Simulation summary

IrIn₂ (P4/mmm)
functional: GGA-PBEsol
remark: without LO-TO splitting
highest-frequency Γ mode without LO–TO splitting: 203 1/cm